Calculated properties

crystal	space group	system	method	remark	result	lab value
In3Ga2N2As3	R3m	-	SevenNet-0 (machine-learned potential)	-	c11 35.25 GPa; c12 100.2 GPa; c13 39.18 GPa; c33 93.43 GPa; c44 11.70 GPa	-
K₅AgSe₃	P-62m, no. 189	-	PET-OMat-S (machine-learned potential)	-	c11 27.19 GPa; c12 22.74 GPa; c13 0.17 GPa; c33 21.63 GPa; c44 -2.07 GPa	-
IrAl2	I4/mmm	-	PBEsol	doubtful: the cell is unstable against strain in DFT	c11 160.1 GPa; c12 256.7 GPa; c13 121.5 GPa; c33 361.6 GPa; c44 144.2 GPa	-
Fe₄CoPd₂Ni	R3m, no. 160	-	MACE-MPA-0 (machine-learned potential)	-	c11 269.8 GPa; c12 139.1 GPa; c13 101.8 GPa; c33 299.3 GPa; c44 9.44 GPa	-
Zn₂SnSiO₆	R3, no. 146	-	MACE-MPA-0 (machine-learned potential)	-	c11 288.3 GPa; c12 124.2 GPa; c13 52.27 GPa; c33 187.7 GPa; c44 4.75 GPa	-
TiGe	F-43m	-	PET-OMAD-S (machine-learned potential)	doubtful: the cell is unstable against strain in DFT	c11 54.08 GPa; c12 66.87 GPa; c44 -14.42 GPa	-
LaGa₂N₃	P-3m1, no. 164	-	r2SCAN	-	c11 233.4 GPa; c12 139.8 GPa; c13 99.51 GPa; c33 370.5 GPa; c44 57.36 GPa	-
TaWCo6	P-6m2	-	EAM (force field)	-	c11 128.1 GPa; c12 387.9 GPa; c13 144.1 GPa; c33 355.1 GPa; c44 47.17 GPa	-
LiPt₂Ge	Fm-3m, no. 225	-	PBEsol	doubtful: the cell is unstable against strain in DFT	c11 106.0 GPa; c12 206.8 GPa; c44 79.83 GPa	-
beta-PtAl	-	-	CHGNet 0.3.0 (machine-learned potential)	-	c11 168.2 GPa; c12 187.4 GPa; c44 45.88 GPa	-
ThSn	Pm-3m, no. 221	-	PET-OMat-S (machine-learned potential)	doubtful: the cell is unstable against strain in DFT	c11 -53.42 GPa; c12 138.7 GPa; c44 -17.46 GPa	-
SbAlPAs	P3m1, no. 156	-	PET-MAD-S 1.6+D3(BJ) (machine-learned potential)	doubtful: the cell is unstable against strain in DFT	c11 106.5 GPa; c12 37.51 GPa; c13 6.12 GPa; c33 41.88 GPa; c44 -6.20 GPa	-
face-centered cubic Ta	-	-	PBE	doubtful: the cell is unstable against strain in DFT	c11 110.4 GPa; c12 228.8 GPa; c44 62.21 GPa	-
Pt	Fm-3m	-	GFN1-xTB (tight binding)	-	c11 198.9 GPa; c12 189.4 GPa; c44 -15.67 GPa	C11 346.7 GPa (single crystal, 300 K), C12 250.7 GPa (fcc, 298 K), C44 76.5 GPa (fcc)
LiTl	Fd-3m, no. 227	in the LiCd lattice	PET-MAD-S 1.6 (machine-learned potential)	-	c11 60.00 GPa; c12 70.65 GPa; c44 22.59 GPa	-
Sc2Ga2SbN5	I-4m2	-	SevenNet-l3i5 (machine-learned potential)	-	c11 209.8 GPa; c12 79.29 GPa; c13 120.5 GPa; c33 191.4 GPa; c44 -538.8 GPa	-